MoAl2O6 (P4_2/mnm) by AMSET without the carriers' screening of phonons (r2SCAN's bands fitted to HSE06's, with spin-orbit coupling) => electron mobility at 900 K (AMSET) 3 cm²/(V s), peak n-type thermoelectric power factor S²σ at 900 K from AMSET 2.5 μW/(cm K²), thermoelectric power from AMSET for 10¹⁹ electrons/cm³ at 900 K -424 μV/K, ZT at optimal n-type doping (T = 900 K, assumed κL) 0.20, electron mobility μe at 900 K along the second-highest-mobility axis (AMSET) 2 cm²/(V s), polar optical phonon scattering rate of electrons in the pure crystal at 900 K 493.8 per ps
SnCdTl2Te4 (I-42m) by AMSET without the carriers' screening of phonons (r2SCAN's bands fitted to HSE06's, with spin-orbit coupling) => electron mobility at 900 K (AMSET) 17 cm²/(V s), peak n-type thermoelectric power factor S²σ at 900 K from AMSET 13.8 μW/(cm K²), thermoelectric power from AMSET for 10¹⁹ electrons/cm³ at 900 K -414 μV/K, ZT at optimal n-type doping (T = 900 K, assumed κL) 0.85, electron mobility μe at 900 K along the second-highest-mobility axis (AMSET) 16 cm²/(V s), polar optical phonon scattering rate of electrons in the pure crystal at 900 K 263.9 per ps
Be2MgSe3 (Cmc2_1), temperature: 900, bands: hse06, carriers: electrons, doping: 19 by AMSET without the carriers' screening of phonons (r2SCAN's bands fitted to HSE06's, with spin-orbit coupling) => electron mobility at 900 K (AMSET) 14 cm²/(V s), electron mobility μe at 900 K along the second-highest-mobility axis (AMSET) 15 cm²/(V s), POP share of the total electron scattering rate at 900 K (pure crystal) 95 %, polar optical phonon scattering rate of electrons in the pure crystal at 900 K 185.2 per ps, AMSET-calculated mobility at 900 K for an electron concentration of 10¹⁹ cm⁻³ 11 cm²/(V s), electrical conductivity σ calculated with AMSET for 10¹⁹ cm⁻³ electron doping at 900 K 18 S/cm
CdLa2O4 (Fd-3m) by AMSET without the carriers' screening of phonons (r2SCAN's bands fitted to HSE06's, with spin-orbit coupling) => electron mobility at 900 K (AMSET) 9 cm²/(V s), peak n-type thermoelectric power factor S²σ at 900 K from AMSET 2.3 μW/(cm K²), thermoelectric power from AMSET for 10¹⁹ electrons/cm³ at 900 K -295 μV/K, ZT at optimal n-type doping (T = 900 K, assumed κL) 0.17, electron mobility μe at 900 K along the second-highest-mobility axis (AMSET) 9 cm²/(V s), polar optical phonon scattering rate of electrons in the pure crystal at 900 K 458.9 per ps
SnMgP2 (I-42d) by AMSET without the carriers' screening of phonons (r2SCAN's bands fitted to HSE06's, with spin-orbit coupling) => electron mobility at 900 K (AMSET) 67 cm²/(V s), peak n-type thermoelectric power factor S²σ at 900 K from AMSET 38.1 μW/(cm K²), thermoelectric power from AMSET for 10¹⁹ electrons/cm³ at 900 K -354 μV/K, ZT at optimal n-type doping (T = 900 K, assumed κL) 0.99, electron mobility μe at 900 K along the second-highest-mobility axis (AMSET) 67 cm²/(V s), polar optical phonon scattering rate of electrons in the pure crystal at 900 K 72.9 per ps
Zn3CdO4 (P-43m) by AMSET without the carriers' screening of phonons (r2SCAN's bands fitted to HSE06's, with spin-orbit coupling) => electron mobility at 900 K (AMSET) 35 cm²/(V s), peak n-type thermoelectric power factor S²σ at 900 K from AMSET 4.1 μW/(cm K²), thermoelectric power from AMSET for 10¹⁹ electrons/cm³ at 900 K -247 μV/K, ZT at optimal n-type doping (T = 900 K, assumed κL) 0.28, electron mobility μe at 900 K along the second-highest-mobility axis (AMSET) 35 cm²/(V s), polar optical phonon scattering rate of electrons in the pure crystal at 900 K 177.7 per ps
WSc2O6 (P4_2/mnm) by AMSET without the carriers' screening of phonons (r2SCAN's bands fitted to HSE06's, with spin-orbit coupling) => electron mobility at 900 K (AMSET) 1 cm²/(V s), peak n-type thermoelectric power factor S²σ at 900 K from AMSET 2.2 μW/(cm K²), thermoelectric power from AMSET for 10¹⁹ electrons/cm³ at 900 K -531 μV/K, ZT at optimal n-type doping (T = 900 K, assumed κL) 0.18, electron mobility μe at 900 K along the second-highest-mobility axis (AMSET) 0.0 cm²/(V s), polar optical phonon scattering rate of electrons in the pure crystal at 900 K 647.1 per ps
Zn4CdSe5 (I-4m2) by AMSET without the carriers' screening of phonons (r2SCAN's bands fitted to HSE06's, with spin-orbit coupling) => electron mobility at 900 K (AMSET) 88 cm²/(V s), peak n-type thermoelectric power factor S²σ at 900 K from AMSET 4.9 μW/(cm K²), thermoelectric power from AMSET for 10¹⁹ electrons/cm³ at 900 K -197 μV/K, ZT at optimal n-type doping (T = 900 K, assumed κL) 0.34, electron mobility μe at 900 K along the second-highest-mobility axis (AMSET) 90 cm²/(V s), polar optical phonon scattering rate of electrons in the pure crystal at 900 K 122.3 per ps
NaCl-type RbBr by AMSET without the carriers' screening of phonons (r2SCAN's bands fitted to HSE06's, with spin-orbit coupling) => electron mobility at 900 K (AMSET) 4 cm²/(V s), peak n-type thermoelectric power factor S²σ at 900 K from AMSET 1.4 μW/(cm K²), thermoelectric power from AMSET for 10¹⁹ electrons/cm³ at 900 K -327 μV/K, ZT at optimal n-type doping (T = 900 K, assumed κL) 0.11, electron mobility μe at 900 K along the second-highest-mobility axis (AMSET) 4 cm²/(V s), polar optical phonon scattering rate of electrons in the pure crystal at 900 K 989.6 per ps
SnCuLa3Se7 (P6_3) by AMSET without the carriers' screening of phonons (r2SCAN's bands fitted to HSE06's, with spin-orbit coupling) => electron mobility at 900 K (AMSET) 3 cm²/(V s), peak n-type thermoelectric power factor S²σ at 900 K from AMSET 3.8 μW/(cm K²), thermoelectric power from AMSET for 10¹⁹ electrons/cm³ at 900 K -468 μV/K, ZT at optimal n-type doping (T = 900 K, assumed κL) 0.31, electron mobility μe at 900 K along the second-highest-mobility axis (AMSET) 2 cm²/(V s), polar optical phonon scattering rate of electrons in the pure crystal at 900 K 449.5 per ps
Cd2MgS3 (Imm2) by AMSET without the carriers' screening of phonons (r2SCAN's bands fitted to HSE06's, with spin-orbit coupling) => electron mobility at 900 K (AMSET) 32 cm²/(V s), peak n-type thermoelectric power factor S²σ at 900 K from AMSET 3.8 μW/(cm K²), thermoelectric power from AMSET for 10¹⁹ electrons/cm³ at 900 K -252 μV/K, ZT at optimal n-type doping (T = 900 K, assumed κL) 0.27, electron mobility μe at 900 K along the second-highest-mobility axis (AMSET) 31 cm²/(V s), polar optical phonon scattering rate of electrons in the pure crystal at 900 K 212.5 per ps
Bi2Ba2O5 (P2_1/c) by AMSET without the carriers' screening of phonons (r2SCAN's bands fitted to HSE06's, with spin-orbit coupling) => electron mobility at 900 K (AMSET) 3 cm²/(V s), peak n-type thermoelectric power factor S²σ at 900 K from AMSET 1.4 μW/(cm K²), thermoelectric power from AMSET for 10¹⁹ electrons/cm³ at 900 K -377 μV/K, ZT at optimal n-type doping (T = 900 K, assumed κL) 0.12, electron mobility μe at 900 K along the second-highest-mobility axis (AMSET) 2 cm²/(V s), polar optical phonon scattering rate of electrons in the pure crystal at 900 K 841.4 per ps